First-principles data

| compound | system | theory | average Si–host bond length in the topmost atomic layer [Å] | average Si–host bond length for Si in the second atomic layer [Å] | average silicon–host bond length (silicon in the third atomic layer) [Å] | mean length of the Si atom's bonds to the host in the fourth atomic layer [Å] | mean distance from silicon in the sixth atomic layer to its bonded host neighbours [Å] |
|---|---|---|---|---|---|---|---|
| adsorbate-free GaAs(110) at an in-plane lattice strain of −3.0% | neutral Si atom on Ga's site, 1.27 nm² surface cell | r²SCAN+rVV10 | 2.36 | 2.37 | 2.36 | 2.36 | 2.38 |